## layered hexagonal (held flat) Al0.75Sc0.25N with La on 16.7% of the cation sites, clamped to the wurtzite phase's (0001) plane at +3% biaxial strain, one quasi-random Al28Sc12La8N48 cell
HSE06 on r2SCAN+rVV10 geometries results
remark: not checked against measurements
energy relative to the wurtzite film: 184.3 meV per formula unit